compound, case, functional, remark, result
reaction Hacac* → acac* + H* on Al/Cu-terminated θ-CuAl2(101), "Hacac: acetylacetone (enol), acac: acetylacetonate", harmonic transition-state theory on RPBE//rev-vdW-DF2, -, "log10 of the reverse rate coefficient in s⁻¹ per surface site at 300 °C, for unit coverages of the reacting species -0.5; reactive sticking coefficient at 300 °C (log10) -8.0"
breakup of surface-bound HCOOH into adsorbed HCO and OH fragments on the (0001) face of ruthenium already carrying 5.9 CH3 per square nanometer, 1.02 nm² cell, harmonic transition-state theory on r2SCAN+rVV10//rev-vdW-DF2, the same calculation in rev-vdW-DF2 missed its lab check on clean surfaces' barriers; an adsorbed state may be short-lived, "log10 of the reverse rate coefficient in s⁻¹ per surface site at 300 °C, for unit coverages of the reacting species 6.0"
the reaction RhH(CO)4* → Rh(CO)4* + H* on Rh(111), -, harmonic transition-state theory on rev-vdW-DF2, this method missed its lab check on barriers; a ligand is bound by another atom than usual; it probably has a faster way to split, "log10 of the reverse rate coefficient in s⁻¹ per surface site at 300 °C, for unit coverages of the reacting species 6.0"
dissociation of adsorbed CH3OH into adsorbed CH3O and H on Mo(110) at an EtCp precoverage of 2.3 nm⁻², 1.75 nm² cell, harmonic transition-state theory on RPBE//rev-vdW-DF2, -, "log10 of the reverse rate coefficient in s⁻¹ per surface site at 300 °C, for unit coverages of the reacting species 1.4; log10 of the probability of reaction per impinging gas molecule at 300 °C, provided the layer does not block it -10.6"